triclinic CsLi$_{2}$TlBr$_{6}$ (P1, no. 1) | r2SCAN+rVV10 | energy above the hull (EAH) 47 meV per atom | cohesion energy 2.85 eV atom⁻¹ | theoretical density 4.37 g cm⁻³ | ΔH$_{f}$ (incl. SOC) -1.317 eV atom⁻¹
monoclinic Na$_{3}$U$_{2}$TaN$_{6}$ (C2/m, no. 12) | DFT (r2SCAN) | magnetic moment per atom 0.00 μB per atom
monoclinic potassium superoxide (C2/c, no. 15) | DFT (r2SCAN) | m$_{e}$* along b 9.3 mₑ
orthorhombic V$_{6}$CoRu$_{5}$ (Immm, no. 71) | DFT (r2SCAN) | mean atomic volume 13.2 A^3/atom